Q: What does DFT (r2SCAN) give for V4AlGeC2 in P-3m1, no. 164?
A: The volume is 11.8 Å³ per atom.

Task: estimate the DFT (PBEsol) result for Na3BaTl2 in P6/mmm.
Answer: volume 32.5 Å³ per atom